{"compound": "La3CuSiS7", "space_group": "P63", "method": "DFT-r2SCAN", "enthalpy of formation [eV/atom]": -1.91}
{"compound": "YVO4", "space_group": "I41/amd", "method": "r²SCAN (on a learned potential's structures, which DFT didn't relax again where its forces were small, with any size correction from that potential's own relaxations)", "migration energy Em of Cu_i along the easiest route [eV]": 0.077}
{"compound": "Y6C2N", "space_group": "C2/m", "system": "(20-1) surface", "method": "r²SCAN+D4", "surface energy [J m-2]": 0.94}
{"compound": "GdKNaNbO5", "space_group": "P4/nmm, tetragonal", "method": "DFT-HSE06", "theoretical smallest direct gap [eV]": 4.73}
{"compound": "Nb2O11Sr6", "space_group": "P1, triclinic", "system": "(001) facet", "method": "DFT-r2SCAN", "remark": "may be polar", "surface energy [J m-2]": 1.22}
{"compound": "N2YZr2", "space_group": "Immm, orthorhombic", "method": "DFT-r2SCAN", "mean atomic volume [Å3/atom]": 15.9}
{"compound": "Ag16B15InSe32", "space_group": "I-4, tetragonal", "system": "(110) facet", "method": "DFT-r2SCAN", "remark": "perhaps lowered by a distortion", "surface energy [J m-2]": 0.31}
{"compound": "AuBi8Ga15P8", "space_group": "C2, monoclinic", "method": "r²SCAN+rVV10", "shear modulus [GPa]": 30, "Young's modulus of elasticity [GPa]": 78}
{"compound": "AlGe15O56Sc16", "space_group": "R-3m, rhombohedral", "method": "DFT-HSE06", "theoretical band-gap energy [eV]": 0.00}
{"compound": "MgIn2S4", "space_group": "R-3m", "method": "rev-vdW-DF2", "total magnetic moment per atom [μ_B/atom]": 0.00}
{"compound": "GeHfMn", "space_group": "P-62m, hexagonal", "system": "(11-20) facet", "method": "DFT-r2SCAN", "surface energy [J m-2]": 2.08}
{"compound": "Mo3Te4", "space_group": "R-3", "method": "RPBE", "remark": "on (10−11)", "RPBE electric double-layer capacitance [μF/cm²]": 15.4, "PZC (RPBE) [V]": 0.00}
{"compound": "Fe2Si3W3", "space_group": "P63/mcm, hexagonal", "method": "DFT-r2SCAN", "remark": "the magnetic order is undecided", "total magnetic moment per atom [μ_B/atom]": 0.54}
{"compound": "melilite-type Ba2Ge2OS6Zn", "method": "the study of doping limits (r²SCAN, against HSE06's band edges)", "EC − EF at the n-type doping limit [eV]": 0.29, "p-type Fermi-level pinning energy above the valence-band maximum [eV]": 0.98}
{"compound": "HfFeSi", "space_group": "Pnma", "method": "DFT-r2SCAN", "mean atomic volume [Å3/atom]": 14.9}
{"compound": "SrAlSiN3", "space_group": "Pmn21", "method": "DFT-r2SCAN", "r2SCAN-calculated ε_inf": 4.61}